DFT results

1. orthorhombic potassium tritelluride (space group Pnma), +2.25% (001) biaxial strain: DFT-PBE strain-induced change in total energy 2.984 meV/atom, mean in-plane normal stress in the tension-positive convention 0.535 GPa
2. rhombohedral FeBiLaScO6 (space group R3), +2.4% (0001) biaxial strain: SevenNet-l3i5+D3(BJ) (machine-learned potential) strain-induced change in total energy 12.53 meV/atom, mean in-plane normal stress in the tension-positive convention 6.555 GPa
3. trigonal ordered Mg0.5Cd0.5S0.5Se0.5 (space group P3m1), (10-10) in-plane biaxial strain of +2.4%, no out-of-plane cell relaxation: DFT-PBE strain-induced change in total energy 9.270 meV/atom, mean in-plane normal stress in the tension-positive convention 2.400 GPa
4. Hf2V2Si3Ge (space group Pm), +1.6% biaxial strain in the (001) plane: SevenNet-0 (machine-learned potential) strain-induced change in total energy 2.211 meV/atom, mean in-plane normal stress in the tension-positive convention 1.292 GPa
5. θ-Ga2Cu, -2.25% (001) biaxial strain: DFT-PBE (remark: doubtful) strain-induced change in total energy 6.842 meV/atom
6. monoclinic ordered Ge1.5Si1.5N4 (space group C2), +2.25% (010) biaxial strain: DFT-PBE strain-induced change in total energy 9.836 meV/atom, mean in-plane normal stress in the tension-positive convention 6.897 GPa
7. hexagonal Rh5B4 (space group P63/mmc), +1.2% (10-10) biaxial strain: PET-MAD-S 1.6 (machine-learned potential) strain-induced change in total energy 2.753 meV/atom, mean in-plane normal stress in the tension-positive convention 3.485 GPa
8. tetragonal zinc chromite (space group I41/amd), +0.75% (001) biaxial strain: PET-OMat-S (machine-learned potential) (remark: doubtful) strain-induced change in total energy 0.991 meV/atom, mean in-plane normal stress in the tension-positive convention 1.934 GPa
9. monoclinic AlCuLa4O8 (space group C2/m), +2.4% (010) biaxial strain: MACE-MPA-0 (machine-learned potential) strain-induced change in total energy 10.58 meV/atom, mean in-plane normal stress in the tension-positive convention 5.002 GPa
10. tetragonal In3Ru (space group P42/mnm), under uniaxial strain of +1.5% in the [110] direction: DFT-PBE strain-induced change in total energy 1.887 meV/atom, σ_uniaxial (tensile > 0) 1.758 GPa
11. hexagonal Ga3NO3 (space group P63/m), +2.4% (10-10) biaxial strain: DFT-PBEsol strain-induced change in total energy 9.341 meV/atom, mean in-plane normal stress in the tension-positive convention 4.860 GPa
12. rhombohedral TiSnPb2O6 (space group R3m), +1% (0001) biaxial strain: DFT-PBE strain-induced change in total energy 2.092 meV/atom, mean in-plane normal stress in the tension-positive convention 2.726 GPa